Calculated properties

According to PBE+D3(BJ), wurtzite aluminium antimonide has a total energy per atom referenced to the zinc-blende (B3) structure of 8.13 meV atom⁻¹.

At the r2SCAN level, tetragonal zinc monoselenide (ZnSe) (#129) (remark: doubtful: it includes the strain energy of another functional's geometry) shows a total energy per atom referenced to the zinc-blende (B3) structure of 199.2 meV atom⁻¹.

At the PBE level, wurtzite GaP (P63mc) shows a total energy per atom referenced to the zinc-blende (B3) structure of 8.69 meV atom⁻¹.

According to r²SCAN+D3(BJ), hexagonal zinc monoxide (ZnO) (#194) has a total energy per atom referenced to the zinc-blende (B3) structure of 289.0 meV atom⁻¹.

At the PBE level, wurtzite gallium monoarsenide (#186) shows a total energy per atom referenced to the zinc-blende (B3) structure of 11.05 meV atom⁻¹.

According to GFN1-xTB (tight binding), rocksalt carborundum (#225) has a total energy per atom referenced to the zinc-blende (B3) structure of 842.2 meV atom⁻¹.

According to PBE, hexagonal aluminium nitride (AlN) (#187) has a total energy per atom referenced to the zinc-blende (B3) structure of 801.8 meV atom⁻¹.

According to r²SCAN+D4, hexagonal cadmium monoxide (CdO) (#194) has a total energy per atom referenced to the zinc-blende (B3) structure of 311.3 meV atom⁻¹.

At the revPBE level, hexagonal boron monoarsenide (BAs) (#194) (remark: doubtful: it includes the strain energy of another functional's geometry) shows a total energy per atom referenced to the zinc-blende (B3) structure of 997.5 meV atom⁻¹.

According to PBEsol, hexagonal zinc monosulfide (ZnS) (#181) has a total energy per atom referenced to the zinc-blende (B3) structure of 163.5 meV atom⁻¹.

At the PBE level, wurtzite indium monophosphide (#186) (remark: doubtful: it includes the strain energy of another functional's geometry) shows a total energy per atom referenced to the zinc-blende (B3) structure of 5.99 meV atom⁻¹.

According to PBEsol, wurtzite cadmium monosulfide (remark: doubtful: it includes the strain energy of another functional's geometry) has a total energy per atom referenced to the zinc-blende (B3) structure of 0.17 meV atom⁻¹.

At the PBE level, wurtzite magnesium selenide shows a total energy per atom referenced to the zinc-blende (B3) structure of -5.30 meV atom⁻¹.

At the GFN1-xTB (tight binding) level, orthorhombic boron monophosphide (BP) (#42) shows a total energy per atom referenced to the zinc-blende (B3) structure of 518.4 meV atom⁻¹.

According to PBE, wurtzite aluminium arsenide (remark: doubtful: it includes the strain energy of another functional's geometry) has a total energy per atom referenced to the zinc-blende (B3) structure of 5.66 meV atom⁻¹.